monoclinic AgCu$_{2}$SbO$_{4}$ (C2/c)
functional: r²SCAN+rVV10
theoretical band gap: 0.3 eV

tetragonal K$_{2}$O (potassium oxide) (P4/nmm)
functional: r2SCAN
theoretical band gap: 2.5 eV

Sn2MoTe5 (P-3m1)
functional: r²SCAN+rVV10
theoretical band gap: 0.0 eV

rhombohedral CsHgTeO$_{3}$ (R$\bar{3}$m)
functional: HSE06
theoretical band gap: 3.5 eV